DFT results

crystal; space group; case; method; average volume per atom [A^3/atom]
TiSi5C6; #156; -; AM05; 11
CaCoOS; #36; -; HSE06; 17
Sr4ZnS5; #139; -; r2SCANh; 26
Sc3Zr2TiCo6; #65; -; PET-OMat-S (machine-learned potential); 15
K2PbSnCl6; R3; -; r2SCAN+rVV10+SOC; 31
ordered YFe2Si1.5Ge0.5; #38; -2.4% biaxial strain in the (001) plane; r2SCAN; 15
ordered Hg0.75Zn0.25Se0.25Te0.75; #6; -; HSE06; 32
MgSnTe2; R-3m; -; r2SCAN; 29
ordered Ta0.5Nb0.5As1.25P0.75; #1; -; SevenNet-0 (machine-learned potential); 18
SrLaBiS; #160; -; SevenNet-0 (machine-learned potential); 33
CdY2Ag; #225; -; r2SCAN; 25
MoPt; #51; -; rVV10; 16